Calculated properties

rev-vdW-DF2//r²SCAN+rVV10 run on amorphous SiO2 with 4.1 OH per nm², reaction O-[C4H12NSi]* + Ru(EtCp)2 → O-Ru(EtCp)* + [C4H12NSi]EtCp (Ru(EtCp)2 = bis(ethylcyclopentadienyl)ruthenium) at a full inhibitor layer of bis(dimethylamino)dimethylsilane (bound by SiMe2(NMe2)2 + H* → SiC4H12N* + C2H7N; 2.1 per nm²), less one molecule per cell,, 1.45 nm² cell (remark: not checked against measurements; a higher saddle may lie on the way; an unconfirmed saddle; one patch of a glass that a learned potential made; the reference layer relaxed to a lower form; the slab has a lower form) finished: transition-state energy (relative to the separated reactants) = 3.01 eV, activation barrier (from the adsorbed state) = 3.88 eV